First-principles data

vanadium diselenide, I<sub>Se</sub> in a sheet, 4.17% I substitution
functional: HLE16
total spin magnetic moment of the cell: 13 μB
maximum spin magnetic moment on a single atom: 2.285 μB

rhombohedral GeSi<sub>11</sub> (R3), N<sub>Ge</sub>, on 1 of 4 sublattice sites
functional: HSE06
remark: doubtful
total spin magnetic moment of the cell: 0.260 μB
maximum spin magnetic moment on a single atom: 0.014 μB

tetragonal V<sub>3</sub>Mo<sub>2</sub>Ru (101) (P4/mmm), t<sub>film</sub> = 11.4 Å
functional: r²SCAN
workfunction: 3.79 eV

Pd3PtGe2 (C2/c), (001) surface, 3.8 Å film
functional: HSE06
workfunction: 4.71 eV